DFT results

| Compound | Space group | Functional | Result |
|---|---|---|---|
| Mn$_2$Ga$_2$S$_5$ | P$\bar{3}$m1 | r2SCAN+rVV10 shifted to the HSE06 gap | n$_∞$ 2.53; high-frequency dielectric constant 6.41; RI at 589 nm 2.75; long-wavelength refractive-index anisotropy 0.131; Δn(589 nm) 0.227; direct absorption onset at α = 1 μm⁻¹ 2.23 eV |
| Cs2TiBr4 | I4/mmm | r2SCAN+U+rVV10 shifted to the HSE06 gap | n$_∞$ 1.77; high-frequency dielectric constant 3.13; RI at 589 nm 1.81; long-wavelength refractive-index anisotropy 0.004; Δn(589 nm) 0.003; V$_d$ 28 |